First-principles data

With PET-OMat-S (machine-learned potential), we obtain for Y4Hf2As3P3 (space group Cm) a formation energy of -1.44 eV/atom.